Task: estimate the DFT (PBEsol) result for randomly placed interstitial B atoms in CuAl2 (I4/mcm) (2.9 per 100 lattice sites) (remark: the interstitials may not be on their most stable site).
Answer: DOS at E_F 0.30 states/(eV atom)

Q: What does r2SCAN on rescaled PBEsol geometries give for a free-standing 2.94 nm thick (100) film of Co (Fm-3m) (17 atomic layers) (remark: a lower magnetic state may have been missed)?
A: The DOS at E_F is 0.650 states/(eV atom).